Q: What does r2SCAN+rVV10 give for a surface Hf atom (bonded to 6 O, and to Cl of the adsorbate; 0.9 Å below the adsorbate-free surface's top heavy atom; one of 2 alike) beside intact adsorbed SiCl4 on clean monoclinic HfO₂(1̄11) surface (adsorption density 0.76 nm⁻²) (remark: at best metastable, as a reacted form is lower)?
A: The shortest Hf–O bond length is 2.04 Å, the longest Hf–O bond is 2.26 Å and the hafnium–chlorine bond distance to the adsorbate is 2.66 Å.